DFT results

Ti2V3W2 (space group R-3m, No. 166) was studied in DFT (r2SCAN), where its states at the Fermi level equals 0.92 per eV per atom.